At the HSE06 on r2SCAN geometries level, an O atom (bonded to 1 In and 2 Ga; 3.04 Å from the defect) at an O vacancy holding one H (charge -1; as H on metal; the missing O was bonded to 1 In and 2 Ga; nearest metals Ga at 1.8 Å, Ga at 2.0 Å, In at 2.4 Å, Ga at 2.8 Å and In at 3.1 Å) in amorphous In-Ga oxide (In:Ga = 2:1) (remark: such values missed their lab check; a learned potential made the glass; it may ionize in a larger cell; metals trap two of the electrons, and in HSE06 such forms are almost never as stable as charge +1) shows a ¹⁷O quadrupole coupling C_Q (eQV_zz/h) of 5.37 MHz.
At the r2SCAN meta-GGA level, an O atom (neighbours Ga at 1.79 Å (which has 4 O), Ga at 1.84 Å (4 O), Ga at 1.95 Å (6 O); 3.03 Å from the defect) at an O vacancy holding one H (charge +1; as H on metal; the missing O was bonded to 4 Ga; nearest metals Ga at 1.9 Å, Ga at 2.1 Å, Ga at 2.5 Å, Ga at 2.7 Å and Ga at 3.0 Å) in a-InGaO (In:Ga = 1:5) (remark: such values missed their lab check; a learned potential made the glass; the structure isn't a minimum in HSE06; includes a lasting rearrangement of the glass) shows a ¹⁷O quadrupole coupling C_Q (eQV_zz/h) of 5.33 MHz and an asymmetry η$_Q$ of the quadrupole coupling tensor of 0.48.
According to r2SCAN meta-GGA, an O atom (bonded to 1 In and 2 Ga at 1.84 to 2.11 Å) in amorphous oxide with a metal composition of In:Ga:Zn = 1:3:6 (defect-free quenched configuration #8) (remark: such values missed their lab check; a learned potential made the glass) has a ¹⁷O quadrupole coupling C_Q (eQV_zz/h) of 4.80 MHz and an asymmetry η$_Q$ of the quadrupole coupling tensor of 0.44.
At the LAK on r2SCAN geometries level, an O atom (bonded to 1 Ga and 2 Zn; 3.22 Å from the defect) at interstitial H (charge -1; as a hydroxyl; nearest metals Ga at 2.4 Å, Ga at 2.5 Å, Zn at 2.8 Å, Ga at 2.8 Å and Zn at 3.3 Å) in a-GaZnO (Ga:Zn = 1:2) (remark: such values missed their lab check; a learned potential made the glass; it may ionize in a larger cell; metals trap two of the electrons, and in HSE06 such forms are almost never as stable as charge +1; includes a lasting rearrangement of the glass) shows a ¹⁷O quadrupole coupling C_Q (eQV_zz/h) of 4.32 MHz.
At the HSE06 on r2SCAN geometries level, an O atom (bonded to 3 In and 1 Zn; 3.04 Å from the defect) at interstitial H (charge -1; as a hydroxyl; nearest metals Zn at 2.3 Å, In at 2.5 Å, Zn at 2.5 Å, In at 2.7 Å and In at 3.0 Å) in amorphous oxide with a metal composition of In:Ga:Zn = 3:1:1 (remark: such values missed their lab check; a learned potential made the glass; metals trap two of the electrons, and in HSE06 such forms are almost never as stable as charge +1) shows a ¹⁷O quadrupole coupling C_Q (eQV_zz/h) of 1.41 MHz.
According to r2SCAN meta-GGA, an O atom (bonded to 1 Ga and 2 Zn; to 1 Ga and 3 Zn without the defect; 2.82 Å from the defect) at an O vacancy holding two H (charge 0; as two H on metals; the missing O was bonded to 1 Ga and 3 Zn; nearest metals Ga at 1.8 Å, Zn at 2.0 Å, Zn at 2.7 Å, Zn at 2.8 Å and Zn at 3.1 Å) in a-GaZnO (Ga:Zn = 1:5) (remark: such values missed their lab check; a learned potential made the glass) has a ¹⁷O quadrupole coupling C_Q (eQV_zz/h) of 2.17 MHz and an asymmetry η$_Q$ of the quadrupole coupling tensor of 0.71.
According to HSE06 on r2SCAN geometries, an O atom (bonded to 1 In, 2 Ga and 1 Zn at 1.90 to 2.39 Å) in amorphous oxide with a metal composition of In:Ga:Zn = 1:4:1 (defect-free quenched configuration #8) (remark: such values missed their lab check; a learned potential made the glass) has a ¹⁷O quadrupole coupling C_Q (eQV_zz/h) of -3.90 MHz.
According to HSE06 on r2SCAN geometries, an O atom (bonded to 2 In and 2 Zn; 3.34 Å from the defect) at an O vacancy (charge +2; the missing O was bonded to 1 In, 1 Ga and 2 Zn; nearest metals Zn at 1.9 Å, Zn at 2.2 Å, Ga at 2.4 Å, In at 2.6 Å and Zn at 3.1 Å) in amorphous oxide with a metal composition of In:Ga:Zn = 5:1:6 (remark: such values missed their lab check; a learned potential made the glass; the sign means little, as η is near 1) has a ¹⁷O quadrupole coupling C_Q (eQV_zz/h) of -3.50 MHz.
According to r2SCAN meta-GGA, an O atom (bonded to 2 Ga and 1 Zn; 3.93 Å from the defect) at interstitial H (charge +1; as a hydroxyl; nearest metals Ga at 2.4 Å, Zn at 2.5 Å, Ga at 2.6 Å, Zn at 3.1 Å and Zn at 3.1 Å) in amorphous Ga-Zn oxide (Ga:Zn = 1:1) (remark: such values missed their lab check; a learned potential made the glass; includes a lasting rearrangement of the glass) has a ¹⁷O quadrupole coupling C_Q (eQV_zz/h) of 5.27 MHz and an asymmetry η$_Q$ of the quadrupole coupling tensor of 0.56.
According to HSE06 on r2SCAN geometries, an O atom (bonded to 4 In; to 3 In without the defect; 2.65 Å from the defect) at interstitial H (charge -1; as H on metal; nearest metals In at 1.8 Å, In at 2.0 Å, In at 2.9 Å, In at 3.1 Å and In at 3.1 Å) in In$_2$O$_3$ with an amorphous structure (remark: such values missed their lab check; a learned potential made the glass; usually not the lowest form at this charge; includes a lasting rearrangement of the glass) has a ¹⁷O quadrupole coupling C_Q (eQV_zz/h) of 2.04 MHz.
According to HSE06 on r2SCAN geometries, an O atom (bonded to 3 In and 1 Zn; 3.11 Å from the defect) at an O vacancy (charge +2; the missing O was bonded to 1 In and 3 Zn; nearest metals Zn at 2.1 Å, Zn at 2.1 Å, In at 2.5 Å, Zn at 2.8 Å and In at 3.3 Å) in a-InZnO (In:Zn = 1:3) (remark: such values missed their lab check; a learned potential made the glass) has a ¹⁷O quadrupole coupling C_Q (eQV_zz/h) of 2.62 MHz.
According to HSE06 on r2SCAN geometries, an O atom (bonded to 2 Ga and 2 Zn at 1.90 to 2.03 Å) in amorphous oxide with a metal composition of In:Ga:Zn = 2:1:3 (defect-free quenched configuration #7) (remark: such values missed their lab check; a learned potential made the glass) has a ¹⁷O quadrupole coupling C_Q (eQV_zz/h) of -1.13 MHz.